Calculated properties

Compound  System  Theory  Remark  Result
rutile TiO2 with 4 Hf for Ti in 8 formula units  one quasi-random cell, stress-free, space group Cm, the ideal rutile cell's axes a ≤ b  LDA  the same calculation in r2SCAN+rVV10 missed its lab check; the cell is polar, so this may be a frozen ferroelectric's response; undoped rutile TiO2 comes out much too soft  soft-mode frequency along the a axis 181 cm^-1; soft phonon frequency for polarization along b 181 cm^-1; soft-mode frequency ωs in the c direction 81 cm^-1; a-axis soft-mode contribution normalized to the a-axis ionic dielectric constant 0.47; ratio of the soft-mode dielectric strength to the ionic permittivity along b 0.47; ratio of the soft-mode dielectric strength to the ionic permittivity along c 0.28
Al(C2H5)2Cp adsorbed on Al/Ir-terminated IrAl(110)  -  rev-vdW-DF2  this method missed its lab check on binding energies  ΔG_ads (harmonic approximation, 200 °C, 10 Pa) -1.60 eV; ΔG_ads (harmonic approximation, 300 °C, 10 Pa) -1.25 eV; ΔG_ads (harmonic approximation, 400 °C, 10 Pa) -0.90 eV
perovskite phase of GdAlO3  space group 62 (Pnma), zero applied stress, pseudo-cubic basis with c ≥ b ≥ a  LDA  the same calculation in r2SCAN+rVV10 missed its lab check  soft-mode frequency along the a axis 218 cm^-1; soft phonon frequency for polarization along b 220 cm^-1; soft-mode frequency ωs in the c direction 220 cm^-1; a-axis soft-mode contribution normalized to the a-axis ionic dielectric constant 0.62; ratio of the soft-mode dielectric strength to the ionic permittivity along b 0.31; ratio of the soft-mode dielectric strength to the ionic permittivity along c 0.31
isolated neutral S–W atom pair  lowest state found, referenced to the free atoms  scalar-relativistic PBE0  not checked against measurements  interaction potential at an internuclear distance of 0.25 Å 10912.6 eV; interaction potential at an internuclear distance of 0.3 Å 6948.9 eV; interaction potential at an internuclear distance of 0.35 Å 4646.5 eV; interaction potential at an internuclear distance of 0.4 Å 3220.9 eV; interaction potential at an internuclear distance of 0.45 Å 2273.8 eV; interaction potential at an internuclear distance of 0.5 Å 1630.5 eV
amorphous InGaZnO4  O atom (of a hydroxyl; neighbours Ga at 1.93 Å (which has 4 O), Ga at 1.95 Å (5 O); H at 0.978 Å; 0.98 Å from the defect) at interstitial H (charge +1; as a hydroxyl; nearest metals Ga at 2.4 Å, Ga at 2.5 Å, Zn at 2.7 Å, Ga at 3.0 Å and Ga at 3.1 Å)  r2SCAN  not checked against measurements; a learned potential made the glass; without the cell's charged background, about 0.2 eV higher per unit of positive charge; with the core hole its sign may differ  O 1s binding energy shift without final-state effects, relative to the O average in the defect-free film 1.47 eV; O 1s binding energy shift in the initial-state approximation, relative to the same atom without the defect 1.74 eV
methylated amorphous SiO2 as a model for SiOCH, with 2.8 Si–CH3 nm⁻² and 1.4 OH nm⁻²  SiH2I2 adsorbed, surface cell area 1.45 nm²  transition-state theory on optB88-vdW//r2SCAN+rVV10  not checked against measurements; one patch of a glass that a learned potential made; the slab may have a lower form  kB T² d ln k_des/dT for molecular desorption at 250 °C 0.67 eV; base-10 logarithm of the rate constant for desorption of the intact molecule in s⁻¹ at 150 °C 9.0; base-10 logarithm of the rate constant for desorption of the intact molecule in s⁻¹ at 250 °C 10.5; base-10 logarithm of the rate constant for desorption of the intact molecule in s⁻¹ at 350 °C 11.6; base-10 logarithm of the rate constant for desorption of the intact molecule in s⁻¹ at 450 °C 12.3
*Al(N(CH3)2)3 + *CuCl → *Al(N(CH3)2)3Cl + *Cu over θ-CuAl2(001) (Al-terminated)  -  harmonic transition-state theory on r2SCAN+rVV10//rev-vdW-DF2  the same calculation in rev-vdW-DF2 missed its lab check on barriers; the surface itself rearranges  log₁₀(k1/s⁻¹), forward step, per site with θ = 1 for each adsorbed reactant, T = 200 °C 3.4; log₁₀(k1/s⁻¹), forward step, per site with θ = 1 for each adsorbed reactant, T = 300 °C 4.9; log₁₀(k1/s⁻¹), forward step, per site with θ = 1 for each adsorbed reactant, T = 400 °C 5.9; 300 °C reverse rate constant per site at unit coverages, log10(k/s⁻¹) 3.1
electron-induced heterolytic cleavage SiClBrI2 → SiClI2⁺ + Br⁻ in the gas phase  -  r2SCAN-D4//ωB97X-D3(BJ)  not checked against measurements  thermochemical reaction threshold ΔE(0 K) 7.73 eV